Simulation summary

r2SCAN+rVV10 run on α-cristobalite SiO₂(101) surface with 4.9 single silanol groups per nm², band of the Si-O stretch of OH bonded to Si (mixed with the bend of OH bonded to Si; motion of the slab's own bonds; the higher in wavenumber of 2 such; 2 modes per cell) at the reacting site after the step O-H* + SiMe3(OMe) → O-SiMe2(OMe)* + CH4, 1.6 nm² supercell (remark: the product may have lower forms) finished: mean length of the stretching bonds = 1.618 Å, Cartesian force constant between the bond's two atoms (along the bond) = 28.3 eV/Å², share of the named motion in the band = 57 %